Simulation summary

With DFT (PBE), we obtain for CsBiTi2O6 (space group P4/mmm, No. 123) (remark: doubtful) a computed band gap of 1.59 eV. With DFT (PBE), we obtain for WMo3O12 (space group Pm, No. 6) a computed band gap of 1.33 eV. Calculations on Sn2PtS6 (space group P-3m1, No. 164) with HSE06 hybrid DFT yield a computed band gap of 1.39 eV. With HSE06@PBE, we obtain for Sn2S3O12 (space group R-3) (-3% biaxial strain in the (0001) plane, other dimensions held) a computed band gap of 4.37 eV.